Calculated properties

crystal	symmetry	system	theory	remark	result
P4̅m2 InAlP₂ with S at 1.4×10²¹ cm⁻³ on 6.25% of P sites	-	ordered-alloy model without spin-orbit coupling, periodic arrangement of neutral dopant atoms, undoped bulk r2SCAN cell dimensions	TASK on r2SCAN geometries	the same calculation in HSE06 missed its lab check; the band edge that is followed isn't the host's outermost in this method	computed change in the band gap (undoped host with as many electrons in jellium) -0.070 eV
GaF₃ (011̄2) facet at its site of sixfold coordination	-	reaction Ga* + 3 F* + Zn(C2H5)2(g) → Ga vacancy + GaF2(C2H5)(g) + ZnF(C2H5)(g) at a top Ga atom (originally bonded to 6 F), surface area of 2.01 nm² per cell	RPBE//r2SCAN+rVV10	r2SCAN+rVV10 missed its lab check on which materials etch	overall reaction energy per atom removed 1.33 eV
a-In-Ga-O (cation ratio In:Ga = 1:2)	-	In atom (bonded to 6 O at 2.10 to 2.48 Å), pristine structure from quench run 7	LAK on r2SCAN geometries	such values missed their lab check, which had only other elements; a learned potential made the glass	quadrupole coupling C_Q of ¹¹⁵In 337 MHz
IrSi	Pnma	dissolved Cu, rich limits set by the pure elements or spontaneous vacancies, ignoring other compounds	r2SCAN	this method missed its lab check; this route is in doubt	equilibrium activation energy of diffusion by Ir vacancies, from its most stable site (Ir-rich) 4.94 eV; equilibrium activation energy of diffusion by Ir vacancies, from its most stable site (Si-rich) 3.48 eV
titanium trialuminide	I4/mmm	point defect Sc_{Ti}, rich limits from the elemental reference phases or the onset of spontaneous vacancy formation, neglecting secondary compound phases	r2SCAN	not checked against measurements	solution energy (Ti-rich, Sc from bulk Sc) 0.37 eV; solution energy (Al-rich, Sc from bulk Sc) -1.37 eV
monolayer MoS₂	-	one impact of a neutral 25 eV Kr atom, 0 K slab, normal-incidence trajectory whose line lies 1.44 Å and 1.89 Å from two S atoms at the top	r2SCAN molecular dynamics	not checked against measurements; one trajectory, not a mean	kinetic energy of the reflected Kr 8.39 eV; share of its energy that the reflected Kr keeps 33.5 %; exit angle of the reflected Kr (from the normal) 13 degrees; scattering angle of the reflected Kr (from its incident direction) 167 degrees
low-density amorphous structure of InGaZnO₄ at 4.75 grams per cubic centimetre	-	O atom (of a hydroxyl; neighbours Zn at 1.93 Å (which has 4 O), In at 2.06 Å (5 O); H at 0.972 Å; 0.97 Å from the defect) at interstitial H (charge -1; as a hydroxyl; nearest metals In at 2.5 Å, Zn at 2.7 Å, Zn at 2.7 Å, In at 3.6 Å and Ga at 3.6 Å)	LAK on r2SCAN geometries	such values missed their lab check; a learned potential made the glass; metals trap two of the electrons, and in HSE06 such forms are almost never as stable as charge +1	quadrupole coupling C_Q of ¹⁷O -6.85 MHz; field-gradient asymmetry η 0.47
low-density amorphous SiO₂	-	reaction Si-O + H2 → Si-H + H-O of one molecule with one Si-O bond, one typical bond, r = 1.61 Å, θ(Si–O–Si) = 125°, nearest neighbors of attacked Si: 4 O, of leaving O: 2 Si	PBE0-D3(BJ) on r2SCAN+rVV10 geometries	the same calculation in r2SCAN+rVV10 missed its lab check on reaction energies; the glass is a bond-switching model	reaction energy (from the free gas and the empty glass, negative if favourable) 1.65 eV
an extra W atom in amorphous Si3N4	-	charge +1, mean over cells	HSE06 on r2SCAN geometries	not checked against measurements; a learned potential made the glass; charge or spin leaves the guest in some cells; an electronic state is unsure; a saddle is unconfirmed; the guest binds to a flaw of the glass in some cells; the glass settles at the lowest site, which raises the barrier	barrier to migrate 10 Å from its lowest site 5.00 eV
tantalum disilicide	P6₂22	Ir diffusion by exchange with a vacancy, on the Si sublattice, in a pair with one Si vacancy	RPBE on r2SCAN geometries	not checked against measurements	solute-vacancy binding energy (positive if they attract) 0.30 eV
reaction Co(iPr-amd)2* → Co(CH3CH(CH2)NC(CH3)NCH(CH3)CH3)(iPr-amd)* + H* on Co/Si-terminated CoSi(100) precovered with 2.6 CH3 per nm²	-	1.56 nm² cell, iPr-amd: N,N'-diisopropylacetamidinate	r2SCAN+rVV10//rev-vdW-DF2	the same calculation in rev-vdW-DF2 missed its lab check on clean surfaces' barriers; the energy of spin polarization is rev-vdW-DF2's; the clean surface was searched harder than the layer; the slab's lower magnetic state isn't used; may be bound too weakly, as this method favours another spin	energy of the transition state less that on the clean surface, both relative to the gas 1.69 eV
a-Ga-Zn-O (cation ratio Ga:Zn = 2:1)	-	O atom (bonded to 2 Ga and 1 Zn at 1.82 to 1.95 Å), pristine structure from quench run 5	r2SCAN with semicore states	such values missed their lab check; a learned potential made the glass	quadrupole coupling C_Q of ¹⁷O 5.28 MHz
gaseous Ir(CO)(NO)	-	name: carbonyl(nitrosyl)iridium	binary-encounter-Bethe (BEB) theory on G0W0 levels//ωB97X-D3(BJ)	not checked against measurements	total electron-impact ionization cross section at 10 eV 0.333 Å²; total electron-impact ionization cross section at 12 eV 1.39 Å²; total electron-impact ionization cross section at 15 eV 2.87 Å²; total electron-impact ionization cross section at 20 eV 5.34 Å²; total electron-impact ionization cross section at 30 eV 9.09 Å²; total electron-impact ionization cross section at 50 eV 12.3 Å²
rhombohedral bismuth selenide	-	point defect Li_{Bi}, under the most favourable growth conditions for the dopant, Δμ_Li = -2.21 eV and Δμ_Bi = -1.09 eV relative to the elemental phases	r2SCAN+rVV10 with HSE06 band edges	not checked against measurements	formation energy with Fermi level at valence band top (charge -2) 1.20 eV; formation energy with Fermi level in mid gap 0.39 eV
the reaction SiH2Cl2* → SiH2Cl* + Cl* on Si-terminated NiSi2(111) precovered with 1.7 PF3 per nm²	-	1.15 nm² cell	RPBE//rev-vdW-DF2	an adsorbed state may be short-lived; only an estimate, as no saddle converged; the reactant is unbound in this method, so this means little	activation barrier from the adsorbed reactant 0.73 eV
amorphous oxide with a metal composition of In:Ga:Zn = 5:1:6	-	O atom (bonded to 2 In and 2 Zn; 3.49 Å from the defect) at interstitial H (charge +1; as a hydroxyl; nearest metals In at 2.6 Å, In at 2.6 Å, Zn at 2.7 Å, Zn at 2.7 Å and In at 3.0 Å)	HSE06 on r2SCAN geometries	such values missed their lab check; a learned potential made the glass	quadrupole coupling C_Q of ¹⁷O -3.03 MHz
4H-SiC	P63mc	Sc on Si's site next to interstitial C, 4H polytype, charge 0, spin 1/2, on the quasi-cubic site of Si, about Cs symmetry, nucleus: C with 4 Si at 1.87 to 1.89 Å, 3.01 Å from the atom with the most spin, mean of 2 alike	HSE06	-	isotropic ¹³C hyperfine coupling a 15.1 MHz; axial ¹³C hyperfine coupling b (A∥ = a + 2b) 1.99 MHz; net spin on the atom (in its Voronoi cell) 0.019 electrons; net s spin on the atom (in its PAW sphere) 0.002 electrons; net p spin on the atom (in its PAW sphere) 0.010 electrons
amorphous oxide with a metal composition of In:Ga:Zn = 5:1:3	-	Zn atom (bonded to 4 O; 2.63 Å from the defect) at interstitial H (charge -1; as H on metal; nearest metals In at 2.0 Å, In at 2.0 Å, Zn at 2.6 Å, Zn at 3.0 Å and Ga at 3.2 Å)	HSE06 on r2SCAN geometries	such values missed their lab check; a learned potential made the glass; usually not the lowest form at this charge	quadrupole coupling C_Q of ⁶⁷Zn 14.7 MHz
interstitial oxygen close to the interface of a-HfO₂ on 1L WS₂	-	0.1 Å into the monolayer WS2 from interface 1, bonded to 1 S at charge 0, bonded to 1 H + 1 Hf at charge -2	HSE06+D3(BJ)	one site in one model; the defect moves or rebonds away from this site; this method missed its lab check	effective correlation energy U (charge -1) -1.64 eV
a-Ga-Zn-O (cation ratio Ga:Zn = 1:5)	-	60 Zn atoms, pristine structure from quench run 7	r2SCAN with semicore states	such values missed their lab check; a learned potential made the glass	mean size of the quadrupole coupling C_Q of ⁶⁷Zn (over all) 22.8 MHz; mean size of the quadrupole coupling C_Q of ⁶⁷Zn (over the 53 bonded to 4 O) 21.8 MHz; mean size of the quadrupole coupling C_Q of ⁶⁷Zn (over the 5 bonded to 5 O) 21.7 MHz
Ru(0001) with a quarter monolayer of atomic oxygen adsorbed at hcp hollows in a (2×2) arrangement	-	C atom (bonded to 3 H and Hf) of intact adsorbed Hf(MeCp)2Me(OMe), adsorbate coverage of 0.57 per nm²	PBEsol ΔSCF on r2SCAN+rVV10 geometries	its lab check passed, but had no case like this; at best metastable, as a reacted form is lower	core-level C 1s binding energy (from the Fermi level, calibrated to one measured line) 282.67 eV
Zn4SeS3	P-43m	P on S's site, an ordered alloy	DD-RSH-CAM	not converged with the cell's size; a charge may not be stable; this method missed its lab check	transition level above valence band (+2/+1) 0.29 eV; transition level below conduction band (+2/+1) 3.42 eV
Ga₂O₃ (amorphous)	-	O atom (bonded to 3 Ga; 3.21 Å from the defect) at an O vacancy (charge +2; the missing O was bonded to 3 Ga; nearest metals Ga at 1.6 Å, Ga at 2.1 Å, Ga at 2.2 Å, Ga at 3.1 Å and Ga at 3.3 Å)	HSE06 on r2SCAN geometries	such values missed their lab check; a learned potential made the glass; includes a lasting rearrangement of the glass	quadrupole coupling C_Q of ¹⁷O 5.82 MHz
NH₃* dissociation to NH₂* + H* on CH₂CHCH₂/Mo(321) with 2.7 CH₂CHCH₂ species/nm²	-	in-plane cell area 1.11 nm²	optB88-vdW//rev-vdW-DF2	the same calculation in rev-vdW-DF2 missed its lab check on clean surfaces' barriers	activation barrier from the adsorbed reactant 0.76 eV; reverse activation barrier from the separately adsorbed products 1.87 eV; energy of the transition state less that on the clean surface, both relative to the gas 0.33 eV